Compound; Symmetry; System; Method; Remark; Result
In2Ga2AlN5; Cm; substitutional germanium impurity at the aluminum site, dopant: Ge, 25%; HSE06 hybrid DFT; -; "calculated max. energy gap near EF 1.597 eV; calculated HOMO-LUMO energy gap ΔEHL 0.000 eV"
MgMnBi2S4Cl2; C2/m; neutral H interstitial, 30-atom cell; GW (G0W0 from r²SCAN); not the ground state; "calculated max. energy gap near EF 1.873 eV; calculated HOMO-LUMO energy gap ΔEHL 1.873 eV"
BaScCuSe3; Cmcm; substitutional arsenic impurity at the selenium site (6-fold site), sublattice concentration 1/18; HSE06 hybrid DFT; -; "calculated max. energy gap near EF 1.289 eV; calculated HOMO-LUMO energy gap ΔEHL 0.000 eV"
RbK2LaI6; R3; neutral lanthanum-on-potassium antisite defect (site 2 of 2), 30 atoms per supercell; r2SCAN meta-GGA; doubtful: two programs disagree under PBEsol; calculated max. energy gap near EF 3.350 eV